Calculated properties

crystal & space group & method & formation enthalpy [eV atom⁻¹] \\
\hline
cubic IrMnHf$_{2}$ & Fm$\bar{3}$m, no. 225 & DFT (r2SCAN) & -0.61 \\
tetragonal GaIr$_{5}$Mg$_{2}$B$_{2}$ & P4/mbm, no. 127 & DFT (r2SCAN) & -0.58 \\